Computed values

Q: What does HSE give for S replacing O complexed with Lu replacing Hf in monoclinic HfO2 (in its lowest form at each charge) (remark: not checked against measurements)?
A: The lowest principal value of the elastic dipole tensor for q = -1, EF = E_VBM (positive = expansive) is 0.5 eV, the middle principal elastic dipole moment at charge -1, Fermi level at VBM (sign convention: positive expands the crystal) is 15.3 eV and the largest elastic dipole eigenvalue at charge -1, Fermi energy at the valence-band maximum (positive if the lattice expands) is 29.2 eV.